[r²SCAN] Rh3Al in No. 194: average Bader charge of Rh = -0.67 e, average Bader charge of Al = 2.02 e
[r²SCAN] Ca2Zn3InAl4 in No. 115: average Bader charge of Ca = 1.38 e, average Bader charge of Zn = -1.36 e, average Bader charge of In = -0.93 e, average Bader charge of Al = 0.56 e